amorphous InGaZnO4 with a low mass density of 5.53 g cm⁻³, Ga atom (bonded to 4 O; 3.92 Å from the defect) at an O vacancy (charge 0; the missing O was bonded to 1 Ga and 3 Zn; nearest metals Zn at 1.7 Å, Ga at 1.8 Å, Zn at 2.2 Å, Zn at 3.3 Å and Zn at 3.5 Å) by LAK on r²SCAN geometries (remark: such values missed their lab check; a learned potential made the glass) => ⁷¹Ga quadrupole coupling constant (C_Q) 21.6 MHz